Task: estimate the LDA result for a (10-10) surface slab of ZrN (ca. 11 Å thick, outermost nitrogen exchanged for arsenic).
Answer: work function Φ 5.10 eV

Q: What does PBEsol give for the (11-20) AgCuAl3 surface (P3m1, trigonal) (4.2 Å thick film)?
A: The γ_surf is 0.99 J/m².